Computed values

PBE gives Ta2O5 (Pmm2) (+2% biaxial strain in the (001) plane) a distance from Ta to its farthest first-shell neighbor of 2.583 angstrom and a lattice strain Δd/d0 of the (001) planes of -1.083 %.